First-principles data

Crystal; System; Functional; Remark; Formation energy for a defect charge of +1 [eV]; Formation energy for a defect charge of -1 [eV]
C substituting for Si close to the interface between SiO2 and 4H-SiC(1-100); 5.8 Å into the amorphous SiO2 from interface 1, at a site bonded to 4 O, Fermi level at the VBM of 4H-SiC, against graphite and Si; HISS; "one site in one model; its depth differs with its charge; not checked against measurements"; 7.48; 12.27